Ca3TiO5 (space group Immm), no spin by r²SCAN → computed minimum direct band gap 3.13 eV
anatase TiO₂, non-spin-polarized by r²SCAN+U+rVV10 → computed minimum direct band gap 3.04 eV; vs expt.: TiO2 (anatase, I41/amd): smallest direct gap = 3.5 eV